First-principles data

underdense amorphous InGaZnO4 of density 4.75 g/cm³, Zn atom (neighbours O at 1.90, 1.94, 2.03 and 2.04 Å; nearest metal In at 2.87 Å; 4.36 Å from the defect) at an O vacancy holding two H (charge +1; as two H on metals; the missing O was bonded to 2 In and 1 Ga; nearest metals Ga at 1.7 Å, In at 2.0 Å, In at 2.4 Å, Ga at 3.3 Å and Zn at 3.9 Å)
functional: HSE06 on r2SCAN geometries
remark: a learned potential made the glass; the structure isn't a minimum in HSE06; the isotropic part lacks core polarization; this form is never the stable one in HSE06
isotropic ⁶⁷Zn hyperfine coupling: 9.8 MHz
principal ⁶⁷Zn hyperfine value (smallest in size): 8.9 MHz
principal ⁶⁷Zn hyperfine value (middle in size): 9.0 MHz
principal ⁶⁷Zn hyperfine value (largest in size): 11.4 MHz